Computed values

With HISS, we obtain for O vacancy with added H near the amorphous Al2O3/amorphous SiO2 interface (a-SiO2 side of interface 1, d = 1.7 Å) (remark: one site in one model; the passivant doesn't stay bonded at the defect; the same calculation in HSE06 missed its lab check) a (+3/+1) charge transition level above the a-Al2O3 VBM of 2.43 eV.